Compound	Space group	experiment	Functional	Crystal density [g/cm^3]	Energy relative to the most stable decomposition products [meV atom⁻¹]	Energy of cohesion [eV/atom]	Electronic density of states at the Fermi level N(E_F) [per eV per atom]
orthorhombic nickel monosilicide	Pnma	density 5.86 g/cm³ (B31 (MnP type))	r2SCAN meta-GGA	6.06	-28	5.14	0.25